Calculated properties

HSE06 run on Ca6Mg2O (space group Fm-3m) finished: electronic DOS in a window of about ±0.2 eV centered on the Fermi energy = 0.523 states/eV per atom